Simulation summary

## α-quartz SiO2 (P3_221, no. 154), Be substitutional on Si (Be_Si), charge -1, spin 1/2, about C1 symmetry, nucleus: O with 2 Si at 1.61 to 1.63 Å, 4.8 Å from the atom with the most spin
PBEsol on HSE06 geometries results
isotropic ¹⁷O hyperfine coupling a: -7.46 MHz
axial ¹⁷O hyperfine coupling b (A∥ = a + 2b): -5.34 MHz
quadrupole coupling eQVzz/h of ¹⁷O: -5.21 MHz
net spin on the atom (in its Voronoi cell): 0.032 electrons

## monoclinic HfO2, Fe substitutional on Hf (Fe_Hf), charge -1, spin 5/2, about C1 symmetry, nucleus: O with 3 Hf at 2.11 to 2.23 Å and 1 Fe at 2.20 Å, 2.2 Å from the atom with the most spin
PBEsol on HSE06 geometries results
isotropic ¹⁷O hyperfine coupling a: -7.77 MHz
axial ¹⁷O hyperfine coupling b (A∥ = a + 2b): -2.78 MHz
quadrupole coupling eQVzz/h of ¹⁷O: -1.04 MHz
net spin on the atom (in its Voronoi cell): 0.093 electrons